Calculated properties

Mo2C [Pnnm], (010) surface, 10.4 Å film by r²SCAN+D3(BJ)-ATM -> DOS within ~0.2 eV of E$_F$ 0.608 states/eV per atom
Hf5MoRu4 [P4/mmm], (101) surface, 12.6 Å film by BEEF-vdW -> DOS within ~0.2 eV of E$_F$ 0.599 states/eV per atom
BaAuGa2, (001) film, about 14 Å thick (on the ordered crystal's own axes), with Al for the outermost Ga by HSE06 -> DOS within ~0.2 eV of E$_F$ 0.459 states/eV per atom
tetragonal Y$_4$Ge$_2$N [I4/mmm, #139] by TM -> DOS within ~0.2 eV of E$_F$ 0.738 states/eV per atom
MgRuGa, (110) film, about 14 Å thick, with Al for the outermost Ga by optB88-vdW -> DOS within ~0.2 eV of E$_F$ 0.529 states/eV per atom
monoclinic AgMoZr₆ [C2/m], (100) facet, 9.3 Å thin film by PBEsol -> DOS within ~0.2 eV of E$_F$ 1.032 states/eV per atom
tetragonal HfGeS [P4/nmm, #129] by r2SCAN -> DOS within ~0.2 eV of E$_F$ 0.161 states/eV per atom
rhombohedral ZnAgAu$_2$(11$\bar{2}$0) surface [R$\bar{3}$m, #166], film thickness 8.6 Å by HSE06 (remark: doubtful) -> DOS within ~0.2 eV of E$_F$ 0.207 states/eV per atom
tetragonal Ni$_5$GeS$_2$ [I4/mmm, #139], two-dimensional structure, 2L by LDA -> DOS within ~0.2 eV of E$_F$ 0.613 states/eV per atom
tetragonal PdPt$_4$Co(110) surface [P4/mmm, #123], film thickness 5.8 Å by r2SCAN -> DOS within ~0.2 eV of E$_F$ 1.208 states/eV per atom, spin polarisation in the vicinity of the Fermi level -26.12 %, maximum spin magnetic moment on a single atom 2.310 μ_B
tetragonal Zn$_5$Pd$_2$Ir [I4/mmm, #139] by r2SCAN -> DOS within ~0.2 eV of E$_F$ 0.252 states/eV per atom
ZnMg$_2$Si, slab model of the (010) surface, ca. 8 Å thick, in the ordered crystal's own setting, outermost Mg sites occupied by Cd by AM05 -> DOS within ~0.2 eV of E$_F$ 0.426 states/eV per atom
orthorhombic AlRu$_2$La$_2$(100) surface [Immm, #71], film thickness 6.0 Å by r2SCAN (remark: doubtful) -> DOS within ~0.2 eV of E$_F$ 0.631 states/eV per atom
monoclinic GaInZn(001) surface [C2/m, #12], film thickness 17.9 Å by HSE03+SOC -> DOS within ~0.2 eV of E$_F$ 0.353 states/eV per atom
monoclinic Sc$_3$AsTe(010) surface [P2$_1$/m, #11], film thickness 3.9 Å by TM -> DOS within ~0.2 eV of E$_F$ 1.075 states/eV per atom
trigonal Cu$_2$Ni(10$\bar{1}$1) surface [P$\bar{3}$m1, #164], film thickness 10.2 Å by HSE12s (remark: doubtful: the run may have ended in a false, metastable or unconverged electronic or spin state) -> DOS within ~0.2 eV of E$_F$ 0.402 states/eV per atom
tetragonal Ni$_4$HfMg$_3$(110) surface [P4/mmm, #123], film thickness 6.5 Å by HISS (remark: doubtful) -> DOS within ~0.2 eV of E$_F$ 0.296 states/eV per atom
HfTa2C2 [Immm], (010) surface, 8.6 Å film by r2SCAN -> DOS within ~0.2 eV of E$_F$ 0.364 states/eV per atom
tetragonal ZrPdSb$_2$ [P4/nmm, #129] by r2SCAN -> DOS within ~0.2 eV of E$_F$ 0.358 states/eV per atom
IrCuZnGa [I-4m2], (100) surface, 5.7 Å film by r2SCAN (remark: doubtful) -> DOS within ~0.2 eV of E$_F$ 0.397 states/eV per atom
monoclinic VZr$_2$Te$_6$ [C2/m, #12], two-dimensional structure, 2L by rVV10 -> DOS within ~0.2 eV of E$_F$ 0.607 states/eV per atom, spin polarisation in the vicinity of the Fermi level 66.09 %, maximum spin magnetic moment on a single atom 1.601 μ_B
hexagonal GaMg$_3$(11$\bar{2}$0) surface [P$\bar{6}$m2, #187], film thickness 4.8 Å by PBEsol -> DOS within ~0.2 eV of E$_F$ 0.462 states/eV per atom
Ti5MoCu2 [I4/mmm] by HSE06 -> DOS within ~0.2 eV of E$_F$ 0.920 states/eV per atom
Ca3La4 [I4/mmm], (101) surface, 11.1 Å film by PBEsol -> DOS within ~0.2 eV of E$_F$ 1.505 states/eV per atom